According to r²SCAN, Zn7CdS8 [No. 156] has a density of 4.236 g cm⁻³, an average nearest-neighbor distance of 2.344 Å, a lattice parameter a of 3.841 Å, a cell parameter along the c axis of 25.36 Å and an avg. NN distance at the S site (4 neighbors) of 2.362 Å. At the r²SCAN level, Rh2Pd3 [I4/mmm] shows a density of 12.09 g cm⁻³, an average nearest-neighbor distance of 2.713 Å, a lattice parameter a of 2.741 Å, a cell parameter along the c axis of 19.20 Å and an avg. NN distance at the Pd site (12 neighbors) of 2.739 Å. According to r²SCAN, InGaAl3Sb5 [R3m] has a density of 4.769 g cm⁻³, an average nearest-neighbor distance of 2.681 Å, a lattice parameter a of 4.414 Å, a cell parameter along the c axis of 54.12 Å and an avg. NN distance at the Sb site (4 neighbors) of 2.705 Å. According to rVV10, PtMnSe4 [No. 2] has a density of 7.218 g cm⁻³, an average nearest-neighbor distance of 2.523 Å, a lattice parameter a of 3.716 Å, a lattice parameter b of 6.408 Å, a cell parameter along the c axis of 6.590 Å and an avg. NN distance at the Se site (3 neighbors) of 2.541 Å. According to r²SCAN, B1 cadmium selenide (under biaxial strain of -1% in the (001) plane) has a density of 7.002 g cm⁻³, an average nearest-neighbor distance of 2.814 Å, a shortest Se–neighbor distance in the first coordination shell of 2.814 Å, a first-shell Se bond distance (max.) of 2.865 Å and an ε⊥ (normal to the (001) plane) of 0.792 %. Measurements on unstrained CdSe (hexagonal, P63mc) find a density of 5.655 g/cm³ (single crystal, 298 K). At the PBEsol level, GaInZnTe4 [No. 82] shows a density of 5.808 g cm⁻³, an average nearest-neighbor distance of 2.667 Å, a lattice parameter a of 5.980 Å, a cell parameter along the c axis of 12.16 Å, an avg. distance from In to its 4 NNs of 2.805 Å and an avg. distance from Ga to its 4 NNs of 2.641 Å. According to r²SCAN, L12 zirconium trialuminide has a density of 4.194 g cm⁻³, an average nearest-neighbor distance of 2.889 Å, a lattice parameter a of 4.085 Å and an avg. NN distance at the Zr site (12 neighbors) of 2.889 Å. Experiment gives it a = 4.073 Å (L1_2). Experiment gives ZrAl3 (tetragonal, I4/mmm) a density of 4.1 g/cm³. At the r²SCAN level, CaLaNi2As2 [P-3m1] shows a density of 6.204 g cm⁻³, an average nearest-neighbor distance of 2.607 Å, a lattice parameter a of 4.075 Å, a cell parameter along the c axis of 8.304 Å and an avg. NN distance at the La site (12 neighbors) of 3.153 Å.